First-principles data

NbSe$_2$Br$_2$ (space group P$\bar{1}$, triclinic), 2D form, 2 layers by PBE+D3(BJ) -> CBM depth below vacuum 4.17 eV
phenacite-type trigermanium tetranitride, (0001) surface, 6.2 Å film by LDA -> CBM depth below vacuum 5.26 eV